Calculated properties

a collision-limit estimate on ωB97M-V//PBE0-D3(BJ) with Lindemann falloff predicts that the gas-phase reaction Al(CH3)2I → Al(CH3)I + CH3 (remark: not checked against measurements) has a log10 of the upper-bound first-order rate constant (s⁻¹) at 300 °C under 100 Pa of N2 of -13.7. a collision-limit estimate on r²SCAN-D4//PBE0-D3(BJ) with Lindemann falloff predicts that the gas-phase reaction SiH2Br2 → SiHBr2 + H (remark: not checked against measurements) has a log10 of the upper-bound first-order rate constant (s⁻¹) at 300 °C under 100 Pa of N2 of -17.5. a collision-limit estimate on ωB97M-V//PBE0-D3(BJ) with Lindemann falloff predicts that the gas-phase reaction Al(C2H5)2(CH3O) → Al(C2H5)(CH3O) + C2H5 (remark: not checked against measurements) has a log10 of the upper-bound first-order rate constant (s⁻¹) at 300 °C under 100 Pa of N2 of -9.8. a collision-limit estimate on ωB97M(2)//PBE0-D3(BJ) with Lindemann falloff gives the gas-phase reaction Co(CO)4 → Co(CO)3 + CO (remark: not checked against measurements; far from the other functionals) a log10 of the upper-bound first-order rate constant (s⁻¹) at 300 °C under 100 Pa of N2 of -0.1.